- ordered inverse spinel TiZn2O4: r2SCAN+rVV10 electron polaron level below the CBM 1.05 eV, electron self-trapping energy 0.31 eV, E_CBM − E_level for an electron self-trapped on titanium 1.05 eV